DFT results

At the r²SCAN level, Cs2NaSbF6 (Fm-3m) shows an energy of formation of -2.80 eV/atom.

At the PBE level, Na4Fe3As4 (P-42m) shows a largest atomic moment of 2.27 μB, a magnetisation of 0.09 T and a size of the spin polarisation at Fermi level of 62 %.

At the PBE level, BeFe4P (I422, No. 97) shows a density of 6.93 g/cm³, an energy above competing phases of -2 meV/atom, a cohesive energy of 4.79 eV/atom and a states at Fermi level of 0.75 per eV per atom.

According to PBE+U, Mn2CdMgO4 (Cmmm, No. 65) has a theoretical least direct gap of 1.25 eV.

According to r²SCAN, Fe2TlSe2 (I4/mmm, No. 139) has an energy of formation of -0.32 eV/atom.

At the r²SCAN level, NH4SnI5 (R3m, No. 160) (no spin) shows an energy of formation of -0.39 eV/atom.

At the r²SCAN level, CuLi2BN2 (P4_2/mnm, No. 136) shows an energy of formation of -0.65 eV/atom.

At the r²SCAN+rVV10 level, CsGeBr3 (Ama2, No. 40) shows a volume of 37.6 Å³/atom.

According to the learned potential PET-OMATPES, at its own relaxed structure and not DFT's, IrLuGd2S6 (P2_1/c, No. 14) has a volume, as a learned potential alone relaxes it of 20.82 Å³ per atom, a formation energy, as a learned potential alone relaxes it of -1.825 eV per atom and an energy above rivals, as a learned potential alone relaxes it of 68 meV per atom.

At the r²SCAN level, Sn2BaLi2N4 (C2/m, No. 12) shows a density of 6.06 g/cm³ and a cohesive energy of 3.82 eV/atom.

According to r²SCAN, Ca3As4 (Pbam, No. 55) has an energy of formation of -1.04 eV/atom.

At the PBEsol+DMFT at 600 K with a fixed double counting level, La2CoSn4 (Amm2) shows a magnetic ions' share of the states at the poorer edge of the gap by DMFT, taken as 0 if there is no gap or a wide band sets it of 0.0 %.

At the HSE06 level, Hg2TeI (C2/c, No. 15) shows a theoretical least direct gap of 1.83 eV.

According to r²SCAN+rVV10, MgPrSb2Te6 (R3, No. 146) has an energy of formation of -0.55 eV/atom.

At the PBE level, Cu2SeS3 (R-3, No. 148) shows a density of 4.83 g/cm³, an energy above competing phases of 57 meV/atom, a cohesive energy of 3.22 eV/atom and a states at Fermi level of 0.53 per eV per atom.

According to r²SCAN, Bi5Pr4Li2K4 (P-3m1, No. 164) has a density of 4.74 g/cm³ and a states at Fermi level of 0.305 per eV per atom.